Computed values

r2SCAN gives the (001) surface plane of Hf$_2$CrN$_3$ (No. 71) (9.2 Å thin film) a surface energy of 2.79 J/m².
PBEsol predicts that the (110) surface plane of B2 ScPt (6.9 Å thin film) has a surface energy of 1.33 J/m².